PBEsol run on Tl2TaNbS5O [Pmmm, no. 47], under an applied pressure of 2 GPa finished: longest O bond length in the first coordination shell = 2.202 Å, volumetric change = -1.933 %
PBE run on ordered InGa0.5Al0.5O3 [Cm, no. 8], +1% (001) biaxial strain finished: longest O bond length in the first coordination shell = 2.230 Å, ε⊥ (normal to the (001) plane) = -0.552 %
PBE run on SrPbGeO4 [P2_12_12_1, no. 19] finished: longest O bond length in the first coordination shell = 1.797 Å
r²SCAN run on WMoO5 [Amm2, no. 38], +2.4% (001) biaxial strain finished: longest O bond length in the first coordination shell = 2.480 Å, ε⊥ (normal to the (001) plane) = -1.270 %
PBEsol run on PbHfO2S [Pmm2, no. 25], under an applied pressure of 4 GPa finished: longest O bond length in the first coordination shell = 2.030 Å, volumetric change = -2.961 %
PBEsol run on ZrTi3O8 [Cm], +3% uniaxial strain along [100] finished: longest O bond length in the first coordination shell = 2.188 Å, mean transverse normal strain = -1.061 %
PBEsol run on ordered Sn0.75Si0.25O2 [Immm, no. 71], +0.75% (001) biaxial strain finished: longest O bond length in the first coordination shell = 2.067 Å, ε⊥ (normal to the (001) plane) = -0.359 %
PBEsol run on ScCu2InO4 [C2/m, no. 12], -0.75% (001) biaxial strain finished: longest O bond length in the first coordination shell = 1.813 Å, ε⊥ (normal to the (001) plane) = 0.849 %
PBEsol run on MgZnSiO4 [Imma], -1.2% uniaxial strain along [001] finished: longest O bond length in the first coordination shell = 1.669 Å, mean transverse normal strain = 0.389 %
PBE+D3(BJ) run on Zn2SO4 [P2/c], +1.5% biaxial strain in the (001) plane finished: longest O bond length in the first coordination shell = 1.510 Å, ε⊥ (normal to the (001) plane) = -1.397 %
r²SCAN run on TaVO5 [P2/m, no. 10], under an applied pressure of 2.5 GPa finished: longest O bond length in the first coordination shell = 2.092 Å, volumetric change = -2.552 %
PBEsol run on β-copper(II) pyrophosphate [C2/m, no. 12], under an applied pressure of 3 GPa finished: longest O bond length in the first coordination shell = 1.574 Å, volumetric change = -3.492 %